Calculated properties

1. amorphous In-Zn oxide (In:Zn = 2:1), In atom (bonded to 6 O; to 5 O without the defect; 2.70 Å from the defect) at interstitial H (charge +1; as a hydroxyl; nearest metals Zn at 2.3 Å, In at 2.6 Å, In at 2.7 Å, In at 2.7 Å and In at 2.8 Å): LAK on r2SCAN geometries (remark: such values missed their lab check, which had only other elements; a learned potential made the glass; the structure isn't a minimum in HSE06) indium-115 quadrupolar coupling C_Q 240 MHz